Eu2VO4(CO3) (space group P-1, no. 2) by DFT-r2SCAN → magnetization 1.07 T, spin polarization at E_F 100 %